DFT results

| Crystal | Space group | Case | Functional | Energy of formation [eV] |
|---|---|---|---|---|
| Ti4Rh3 | R-3 | neutral Ti-on-Rh antisite, 28-atom cell, Rh-rich | r2SCAN | 2.5 |